* BaTa4O6 in P4/mmm, no. 123, Zr substituting for Ba, on 1 of 4 sublattice sites: vdW-DF2 (remark: doubtful: it includes the strain energy of another functional's geometry) ΔE_sub 4.59 eV
* Ti3Ni4 in R-3, no. 148, Ta substituting for Ti, on 1 of 12 sublattice sites: HSE (remark: doubtful: it includes the strain energy of another functional's geometry) ΔE_sub 0.45 eV
* Ge7SSe2Te4 in Cm, no. 8, Bi substituting for Te (site 2 of 4), on 1 of 12 sublattice sites: DFT-LDA (remark: doubtful: it includes the strain energy of another functional's geometry) ΔE_sub 1.43 eV
* BaPt4B4 in I4/m, no. 87, Al substituting for B, on 1 of 12 sublattice sites: PET-OMat-S (machine-learned potential) ΔE_sub -0.57 eV
* platinum monoboride in R-3m, no. 166, Ni substituting for Pt, on 1 of 14 sublattice sites: r²SCAN+rVV10 ΔE_sub 0.26 eV
* CsCl-type TiRu, As substituting for Ti, on 1 of 16 sublattice sites: r²SCAN ΔE_sub 0.91 eV
* TiNbAl2 in I-4m2, no. 119, Ga substituting for Al (site 1 of 2), on 1 of 18 sublattice sites: r²SCAN ΔE_sub -0.06 eV
* V7Al in R-3m, no. 166, Zn substituting for Al, on 1 of 4 sublattice sites: r²SCAN+D3(BJ) (remark: doubtful: it includes the strain energy of another functional's geometry) ΔE_sub 0.63 eV
* CsCl-type cobalt aluminide, Pb substituting for Al, on 1 of 16 sublattice sites: PET-MAD-S 1.6 (machine-learned potential) ΔE_sub 3.95 eV
* Co3Se4O10Cl2 in C2/m, no. 12, Li substituting for Co (site 1 of 2), on 1 of 6 sublattice sites: r²SCAN+rVV10 (remark: doubtful: it includes the strain energy of another functional's geometry) ΔE_sub -1.46 eV
* alpha-Sr2VO4 in I4/mmm, Sc substituting for V, 1 in 5: r²SCAN ΔE_sub -2.06 eV
* rocksalt tin telluride in Fm-3m, no. 225, Ta substituting for Sn, on 1 of 16 sublattice sites: mBEEF (remark: doubtful: it includes the strain energy of another functional's geometry) ΔE_sub 2.31 eV
* ordered Si0.5Ge0.5 in R3, no. 146, Mg substituting for Si (site 3 of 4), on 1 of 24 sublattice sites: AM05 (remark: doubtful: it includes the strain energy of another functional's geometry) ΔE_sub 1.58 eV
* CdI2 in P-3m1, Se substituting for I (site 2 of 5), 1 in 30: rVV10 ΔE_sub 1.91 eV
* ZrPtIn5 in P4/mmm, Al substituting for In (11-fold site), 1 in 20: r²SCAN+SOC ΔE_sub -0.25 eV
* La2PdCu3As4 in C222, Au substituting for Cu (4-fold site), 1 in 9: OFR2 (remark: doubtful: it includes the strain energy of another functional's geometry) ΔE_sub 0.14 eV
* TaNbW2C3 in R3m, no. 160, B substituting for C (site 3 of 3), on 1 of 12 sublattice sites: SOGGA (remark: doubtful: it includes the strain energy of another functional's geometry) ΔE_sub -0.31 eV
* CuBS2 in I-42d, no. 122, Pt substituting for B, on 1 of 8 sublattice sites: r²SCAN ΔE_sub 1.87 eV
* KSrNb2O6 in Cmmm, no. 65, N substituting for O (site 1 of 2), on 1 of 18 sublattice sites: HSE ΔE_sub 2.95 eV
* ordered ZnS0.25Se0.75 in P-43m, no. 215, As substituting for S, on 1 of 4 sublattice sites: PET-OMat-S (machine-learned potential) ΔE_sub 1.83 eV
* B2 ruthenium aluminide in Pm-3m, no. 221, Zr substituting for Al, on 1 of 16 sublattice sites: r²SCAN ΔE_sub -0.07 eV
* MgRu2Ge2 in I4/mmm, no. 139, Li substituting for Mg, on 1 of 5 sublattice sites: GGA-PBEsol ΔE_sub 0.35 eV
* Ga5AlAsSb5 in Pm, no. 6, Sn substituting for Ga (site 5 of 5), on 1 of 20 sublattice sites: DFT-LDA (remark: doubtful: it includes the strain energy of another functional's geometry) ΔE_sub 0.62 eV
* KN2O2SF5 in P21/m, no. 11, P substituting for S, on 1 of 4 sublattice sites: HSE06+D3(BJ) ΔE_sub -4.42 eV